Simulation summary

HSE06 run on Cs2InF5 (#123), neutral F vacancy (V_F) (5-fold site), 32-atom supercell, elemental reference states finished: formation energy = 5.1 eV